Simulation summary

DFT-PBEsol gives BaMgO8Ru2 in I-4 a density of states within about 0.4 eV of the Fermi level of 0.509 states/eV per atom, a spin polarisation near the Fermi level of 5.78 % and a largest spin moment on one atom of 0.919 μB.

G0W0+BSE predicts that BrClCs2F12 in R-3 has a binding energy of the lowest direct exciton of 3.119 eV, an energy of the lowest bright exciton of 4.989 eV and a refractive index at 589 nm with excitons of 1.571.

DFT-PBEsol gives Hf2Zr2SO5 in P1 (remark: doubtful: the cell and its end members may not have kept one structure) an energy of mixing from HfZrS3 and HfZrO3 in the C2/m structure of 22.46 meV/atom.

DFT (r2SCAN) gives Zn at the Cd position (site 1 of 8) in ordered CdS0.75Se0.25 in R3m (1/24 substitution) a substitution energy of -0.17 eV.

DFT (LDA) gives the (11-20) surface plane of ordered Sc0.4In0.6N in R3m (t_film = 3.5 Å) (remark: doubtful: it includes the strain energy of another functional's geometry) a surface energy of 1.48 J/m2.

DFT (r2SCAN) predicts that a thin film exposing the (100) face of Ga3Mn2Ti (approximately 8 Å in thickness, {110}-oriented in the parent tetragonal frame, zinc in place of the outermost gallium) (remark: doubtful) has a magnetic moment of 1.04 μB/atom.

hybrid DFT (HSE06) gives a thin film exposing the (001) face of Al5Ni2 (t ≈ 10 Å, outermost Al atoms replaced with Ti) a density of states within about 0.2 eV of the Fermi level of 0.379 states/eV per atom.

DFT (r2SCAN) gives the (100) surface plane of Cl4FeLi in I-4 (t_film = 8.4 Å) a largest spin moment on one atom of 3.907 μB.